Calculated properties

At the r²SCAN level, BaB2Se6 (Cmce) shows an electrons' distance to the next band at their edge of 0.33 eV, a holes' least distance to the next band, among the states near their edge of 0.32 eV, a hole mass in the lightest direction of 0.51 mₑ, a hole mass in the heaviest direction of 1.38 mₑ, a distance from the holes' edge to the other spin's of 0.00 eV and a holes' distance to the next band at their edge of 0.44 eV.